Calculated properties

SnS-type PbSnSeTe monolayer with Sn and Se on top and Pb and Te on the bottom, coherent polarization switching at fixed lattice, s = path length over all atoms / r2SCAN+rVV10 (remark: not checked against measurements) / E(s = 0.9 Å) − E(s = 0) 33.5 meV per 4-atom cell / E(s = 1.01 Å) − E(s = 0) 10.9 meV per 4-atom cell / E(s = 1.13 Å) − E(s = 0) 0.0 meV per 4-atom cell